First-principles data

formula; case; method; remark; log10 k_eff (s⁻¹) per molecule at 100 Pa co-reactant pressure and 200 °C; log10 k_eff (s⁻¹) per molecule at 100 Pa co-reactant pressure and 300 °C; log10 k_eff (s⁻¹) per molecule at 100 Pa co-reactant pressure and 400 °C
gas-phase reaction Pt(MeCp)Me3 + H2 → PtHMe3 + MeCpH; -; transition-state theory on PBE0-D3(BJ); "not checked against measurements; the saddle lies below the separated products; a species has a lower, rearranged form; oxidative addition wasn't searched"; -11.8; -9.1; -7.2
gas-phase reaction Pd(hfac)2 + H2 → PdH(hfac) + Hhfac; hfac: hexafluoroacetylacetonato; transition-state theory on PBE0-D3(BJ)//ωB97M-V; "not checked against measurements; the saddle lies below the separated products; oxidative addition wasn't searched"; -4.1; -2.5; -1.4
the gas-phase reaction Si(OEt)4 + NH3 → Si(NH2)(OEt)3 + EtOH; -; transition-state theory on ωB97M(2)//PBE0-D3(BJ); "not checked against measurements; the barrier from the reactants' complex may be much higher"; -11.7; -9.3; -7.5
gas-phase reaction Co(MeCp)(CO)2 + NH3 → Co(NH2)(CO)2 + MeCpH; -; transition-state theory on ωB97M-V//PBE0-D3(BJ); "not checked against measurements; the products need a change of spin; the barrier from the reactants' complex may be much higher"; -18.9; -15.2; -12.6